With HSE06@PBE, we obtain for a sheet of Mo2SeS3 (+1.6% in-plane biaxial strain) an electron affinity χ of 4.02 eV.
With HSE06+D3(BJ), we obtain for a sheet of SnGeS4 (lattice fixed to that of SnGeSe4) an electron affinity χ of 5.67 eV.
With PW91, we obtain for a sheet of Hf3Se5Te (+1.2% in-plane biaxial strain) an electron affinity χ of 4.95 eV.
With PBEsol, we obtain for a sheet of SnPtSe4 an electron affinity χ of 4.66 eV.
With PBE, we obtain for a sheet of W3S4Se2 (remark: doubtful) an electron affinity χ of 4.03 eV.
With PBEsol, we obtain for a sheet of WMoS4 (+3% uniaxial strain in its plane, at right angles to a shortest lattice vector) an electron affinity χ of 4.22 eV.
With PBE, we obtain for a sheet of HfSnS4 an electron affinity χ of 6.18 eV.
With r2SCAN, we obtain for a sheet of tin(II) selenide (SnSe) an electron affinity χ of 3.24 eV.
Calculations on a sheet of Sn2SSe with HSE06 yield an electron affinity χ of 3.11 eV.
Calculations on a sheet of InGaS2 (-0.5% in-plane biaxial strain) with RPBE (remark: doubtful) yield an electron affinity χ of 4.57 eV.
With optB86b-vdW, we obtain for a sheet of GeSb2Se4 (remark: doubtful) an electron affinity χ of 4.93 eV.
Calculations on a sheet of gallium(III) chloride (GaCl3) (lattice fixed to that of ScCl3) with PW91 yield an electron affinity χ of 4.60 eV.
Calculations on a sheet of In4Te2SeS (+1.5% uniaxial strain along a shortest lattice vector) with LDA (remark: doubtful) yield an electron affinity χ of 4.71 eV.
Calculations on a sheet of TiSnS4 with HSEsol yield an electron affinity χ of 6.27 eV.
With PBEsol, we obtain for a sheet of Bi2Sb2SeS3Te2 an electron affinity χ of 4.85 eV.
With PBE, we obtain for a sheet of Sb2SeTe2 (+1.5% in-plane biaxial strain) (remark: doubtful) an electron affinity χ of 4.81 eV.
With PBE+D3, we obtain for a sheet of SrPbPCl (remark: doubtful) an electron affinity χ of 4.46 eV.
With PBE0@PBE, we obtain for a sheet of AlBP2 an electron affinity χ of 2.97 eV.
With LDA, we obtain for a sheet of germanium monoselenide (GeSe) an electron affinity χ of 3.62 eV.
With RPBE, we obtain for a sheet of ScSbSeTe2 (+0.5% uniaxial strain along a shortest lattice vector) (remark: doubtful) an electron affinity χ of 4.71 eV.
With LDA, we obtain for a sheet of Sn2SSe3 (remark: doubtful) an electron affinity χ of 5.49 eV.
With PBEsol, we obtain for a sheet of stannous oxide (SnO) (uniaxially strained by -0.5% along a shortest lattice vector) an electron affinity χ of 2.52 eV.
Calculations on a sheet of GeSSe with PBEsol (remark: doubtful) yield an electron affinity χ of 5.55 eV.
Calculations on a sheet of SnSb2S2Te2 (-1% biaxial strain in its plane) with revPBE (remark: doubtful) yield an electron affinity χ of 4.19 eV.
Calculations on a sheet of WMoTe4 (+1% in-plane biaxial strain) with RPBE yield an electron affinity χ of 3.63 eV.
With HSE06@PBE, we obtain for a sheet of lead(II) selenide (PbSe) an electron affinity χ of 3.01 eV.
With PBEsol, we obtain for a sheet of Ge4P2BrCl (+3% in-plane uniaxial strain perpendicular to the shortest lattice vector) (remark: doubtful) an electron affinity χ of 4.29 eV.
With PBE, we obtain for a sheet of Sn3PbS2Se2 (+1.5% in-plane biaxial strain) (remark: doubtful) an electron affinity χ of 3.34 eV.
With HSE06, we obtain for a sheet of SnSSe (-1.2% biaxial strain in its plane) (remark: doubtful) an electron affinity χ of 4.74 eV.
Calculations on a sheet of In3Se2S with PBEsol (remark: doubtful) yield an electron affinity χ of 4.27 eV.
Calculations on a sheet of MoW3Se6Te2 (+1% uniaxial strain in its plane, at right angles to a shortest lattice vector) with PBEsol (remark: doubtful) yield an electron affinity χ of 3.47 eV.
Calculations on a sheet of WMo3O12 (-1% in-plane biaxial strain) with r2SCAN (remark: doubtful) yield an electron affinity χ of 7.27 eV.